With r2SCAN+rVV10, we obtain for Cd5HgBr12 (C2/m) an energy above the ground-state hull of 4 meV atom⁻¹, an E_coh of 2.36 eV per atom, a density of 5.51 g/cm^3 and a spin-orbit-corrected formation energy per atom of -0.955 eV per atom.
With DFT (r2SCAN), we obtain for Ir2Zr (Fd-3m) a Bader volume averaged over Zr sites of 13.4 Å3 and a Bader volume averaged over Ir sites of 18.4 Å3.
Calculations on CrAsTe (Pca21) with DFT (r2SCAN) yield a Vzz(Cr) of -0.30 ×10²¹ V/m², a (Vxx − Vyy)/Vzz at the Cr site of 0.49, a size of the Cr NMR quadrupolar coupling CQ of 1.07 MHz, a position of the highest-frequency peak in the chromium NQR spectrum of 0.556 MHz, a Vzz(As) of 30.2 ×10²¹ V/m² and a (Vxx − Vyy)/Vzz at the As site of 0.03.
With DFT (r2SCAN), we obtain for IrTiSr2O6 (C2/m) a density of 7.04 g/cm^3.